First-principles data

Within DFT-PBE, ZnCdTe2 (P-4m2) (remark: without LO-TO splitting) is found to have a top optical phonon of 162 cm⁻¹.